Simulation summary

Formula; Space group; System; Theory; Result; observed
WCo7; Pmm2; same cell size and shape as FeCo7; DFT-LDA; net magnetic moment 0.94 μB/atom; -
B1 KI; -; pressurized to 3 GPa; GW (G0W0@LDA); theoretical smallest direct gap 6.312 eV; KI (rocksalt, Fm-3m) at ambient pressure: band gap = 6.3 eV (80 K, direct, Γ15(3/2)-Γ1 interband threshold, optical absorption)
Co2PtNiGe8; C2/m; (001) biaxial strain, ε = +0.8%; GGA-PBEsol; volume 15.6 Å³/atom; -
ε-TiH2; -; -; PET-OMat-S (machine-learned potential); "shear modulus (Hill average) 9.29 GPa; Young's modulus (Hill average) 27.22 GPa; elastic constant C11 207.6 GPa; elastic constant C12 103.4 GPa; elastic constant C13 111.9 GPa; elastic constant C33 133.3 GPa"; -
YReSi; P4/nmm; -; GGA-PBEsol; volume 18.5 Å³/atom; -
In3AlN2Sb2; Pmm2; -2.4% [010] uniaxial strain, lateral dimensions fixed; GGA-PBEsol; "density of states within about 0.2 eV of the Fermi level 0.361 states/eV per atom; energy relative to the unstrained cell 5.056 meV/atom; uniaxial stress, positive in tension -2.933 GPa"; -
SnSi7C8; Pm; -; TPSS; mean electron effective mass 0.34 m_e; -
Ag3CuBr4; R-3m; -; PET-OMAD-S (machine-learned potential); lowest optical phonon at the zone centre (negative if imaginary) 21.66 cm⁻¹; -